Calculated properties

GaN/Sc0.6B0.4O1.5 interface by r2SCAN with hybrid band edges (remark: a learned potential made the glass) → hole injection barrier 0.981 eV
Cc Cu2SiS3(010) on Pbcm TlF(100) by r2SCAN+rVV10 → work of interfacial separation 0.21 J/m², minimum interfacial distance 3.48 Å, potential step due to the interface dipole -0.05 eV
amorphous Y0.9Ge0.1O1.55 on GaN by r2SCAN with hybrid band edges (remark: a learned potential made the glass; this method failed a lab check: barrier for electrons) → electron injection barrier 1.238 eV
Si/Hf0.5Zr0.5O1.45N0.36 interface by r²SCAN (remark: a learned potential made the glass; this method failed its lab check) → ρ (insulator) 7.375 g/cm3, electronic dielectric constant of the gate insulator 5.034
Sb_Si at the NiSi2(001)/Si(001) interface, 1.69×10¹⁴ cm⁻² by r²SCAN (remark: an idealized interface; this method failed its lab check) → substitutional impurity energy in the bulk of the silicon, referenced to the principal interfacial site 0.21 eV, relative energy (Si site in the 7th atomic layer of Si vs. main interface site) 0.16 eV, ΔE (substituting for Si in Si atomic layer 3, relative to the main interface site) 0.00 eV, relative energy (Si site in the 2nd Si atomic layer vs. main interface site) 0.18 eV, E(Si site, 1st atomic layer of Si) − E(main interface site) 0.37 eV, solute energy relative to the main interface site (substituted for Si, second atomic layer on the NiSi2 side) 0.20 eV
ZnSe(110) [F-43m]/AlInAs2(112) [P-4m2] [zincblende (110)] heterostructure, coincidence cell 2 by HSE (remark: not checked against measurements) → VBO (ZnSe − AlInAs2) -0.86 eV, CBO (ZnSe − AlInAs2) 0.07 eV
P63/mmc Cd(0001) on Fm-3m TiN(100) by r2SCAN+rVV10 → work of interfacial separation 0.91 J/m², minimum interfacial distance 2.69 Å, contact potential difference Φ(Cd) − Φ(TiN) 1.05 eV
PtS2 monolayer contacted by Tl(10-10) by r2SCAN+rVV10 with HSE06 band edges (remark: this method failed a lab check: a barrier's change between two contacts, against spectra) → electron Schottky barrier 0.696 eV, hole Schottky barrier 1.955 eV
Co(100) [Fm-3m]/Sr3P2O8(01-15) [R-3m] interface by r2SCAN+rVV10 (remark: this method failed a lab check: work of separation) → work of interfacial separation 1.03 J/m²
4H SiC(11-20)/Ta2O5(100) [C2/c] interface by r2SCAN+rVV10 → work of interfacial separation 2.46 J/m², minimum interfacial distance 1.67 Å, potential step due to the interface dipole -0.27 eV
YOF(0001) [R-3m]/BN(0001) [P6_3/mmc] interface by r2SCAN+rVV10 → work of interfacial separation 0.31 J/m², minimum interfacial distance 2.92 Å, potential step due to the interface dipole 0.04 eV
monolayer WSi2N4 stacked on monolayer GeSe by r2SCAN+rVV10 → interlayer binding energy 19.06 meV Å⁻², interlayer distance 3.321 Å, interface dipole barrier -0.205 eV